Simulation summary

HISS+SOC run on AlIn₂GaO₄F₄ [Cm] (remark: doubtful: the cell and its end members may not have kept one structure) finished: energy of mixing from AlGa3O4F4 and AlIn3O4F4 in the P3m1 structure = 25.90 meV/atom